Simulation summary

compound	case	method	remark	surface-normal component of the infrared intensity per cell [km/mol]
α-cristobalite SiO2(101) slab bearing 4.9 single silanols (≡Si-OH) per square nanometer of surface	band of the symmetric C-H stretch of CH3 bonded to C (one mode per cell) at the reacting site after the step O-H* + SiMe3(OEt) → O-SiMe2(OEt)* + CH4, cell area 1.6 nm²	PBEsol	not checked against measurements; the product may have lower forms	0.3